{"formula": "amorphous InGaZnO4 with 6.9 OH per nm²", "case": "band of the O-H stretch of OH bonded to Ga and W (one mode per cell) at the reacting site after the step O-WF5* + H2O → O-WF4(OH)* + HF (earlier: WF6 binds at O-H and loses F as HF), 1.2 nm² cell", "xc": "r2SCAN+rVV10", "remark": "such values missed their lab check in r2SCAN+rVV10; one small patch, and a learned potential made the glass; the product may have lower forms", "harmonic frequency ω [cm^-1]": 3797, "anharmonic wavenumber estimated from a Morse potential [cm^-1]": 3612, "harmonic frequency of the deuterated isotopologue (D replacing H) [cm^-1]": 2765}
{"formula": "β-Si3N4(0001) with 6.0 NH2 and 6.0 NH per nm²", "case": "band of the N-H stretch of weakly hydrogen-bonded NH bonded to two Si (one mode per cell) at the reacting site after the step Ru(chd)(CO)3 → Ru(chd)(CO)2* + CO (chd = 1,3-cyclohexadiene), 1.5 nm² cell", "xc": "rev-vdW-DF2", "remark": "not checked against measurements; the product may have lower forms", "IR intensity per cell with the field normal to the surface [km/mol]": 5.5}
{"formula": "alpha-Al2O3", "sg": "#167", "case": "palladium substitutional on aluminum, charge -1, spin 1, about C3 symmetry, nucleus: Al with 6 O at 1.89 to 1.95 Å, 2.68 Å from the atom with the most spin", "xc": "HSE06 hybrid DFT", "quadrupole coupling constant C_Q(²⁷Al) [MHz]": 2.10, "EFG asymmetry parameter η": 0.00, "Voronoi atomic spin population ρ [electrons]": -0.003, "atomic s spin population ρ_s (PAW sphere) [electrons]": -0.001, "site-projected net spin of p character (PAW sphere) [electrons]": -0.001, "atomic d spin population ρ_d (PAW sphere) [electrons]": -0.001}
{"formula": "Hf at the Mo(110)/TaN(0001) coincidence interface with Ta-terminated WC-type TaN", "case": "1.05 nm² of interface per solute atom, surface cell ratio 15:14, relative rotation 0.4°, residual TaN strain 1.4% / -0.7%", "xc": "r2SCAN meta-GGA", "remark": "this method missed its lab check; an idealized interface, with no sites tried inside the TaN; the host has moments that may be an artifact", "change in ideal work of separation per segregant atom, Rice-Wang thermodynamic model, segregant on the Mo fracture surface (negative if embrittling) [eV]": -0.80, "change in work of separation per unit area (solute on the Mo fracture surface) [J/m^2]": -0.12}
{"formula": "Ge–Si bond oxidation by aqueous H2O2/HCl in the GeH2(OH)-SiH3 cluster model of SiGe", "case": "1 mol dm⁻³ preassociated etchant, 3 further water molecules treated explicitly, oxidation in more than one elementary step", "xc": "r2SCAN-D4/SMD//B3LYP-D4", "remark": "this method missed its lab check; the change with temperature is unreliable; ωB97M-V's barriers for Ge and SiGe are far above those from measured etch rates", "log10(k_Eyring/s⁻¹) per bond at 80 °C with 1 mol/L pre-associated etchant": 0.5}
{"formula": "bare monoclinic HfO2(-111)", "case": "surface O atom (bonded to H and 2 Hf; 0.1 Å above the adsorbate-free surface's top heavy atom) beside reacted benzotriazole (split into C6H4N3 (on Hf) and H (on O)), coverage 0.76 per nm²", "xc": "r2SCAN ΔSCF on r2SCAN+rVV10 geometries", "remark": "its lab check passed, but had no case like this; other products may be lower", "BE(O 1s) relative to E_vac of the surface prior to adsorption (single-line experimental calibration) [eV]": 536.99, "O 1s BE shift from the substrate signal [eV]": 1.50, "O 1s initial-state shift vs. the substrate line [eV]": 0.32, "final-state component of the O 1s CLS (referenced to the substrate line) [eV]": 1.18}
{"formula": "H–Si(100)(2×1) with one Si–H bond per dimer atom", "case": "band of the umbrella of CH3 bonded to O (mixed with the antisymmetric deformation of CH3 bonded to C; antisymmetric deformation of CH3 bonded to O; one mode per cell) at the reacting site after the step Si-H* + Hf(MeCp)2Me(OMe) → Si-Hf(MeCp)2(OMe)* + CH4, cell covering 1.2 square nanometres", "xc": "DFT (PBEsol)", "remark": "the product may have lower forms", "harmonic frequency ω [cm^-1]": 1396}
{"formula": "gaseous Rh(EtCp)(CO)2", "case": "name: dicarbonyl(ethylcyclopentadienyl)rhodium", "xc": "G0W0@ωB97X-D3(BJ)//ωB97X-D3(BJ)", "remark": "not checked against measurements", "BE of occupied level 13 (levels counted from the highest, degeneracies grouped) [eV]": 15.4, "BE of occupied level 14 (levels counted from the highest, degeneracies grouped) [eV]": 15.4, "BE of occupied level 15 (levels counted from the highest, degeneracies grouped) [eV]": 15.6, "BE of occupied level 16 (levels counted from the highest, degeneracies grouped) [eV]": 15.8, "BE of occupied level 17 (levels counted from the highest, degeneracies grouped) [eV]": 17.1, "BE of occupied level 18 (levels counted from the highest, degeneracies grouped) [eV]": 18.0}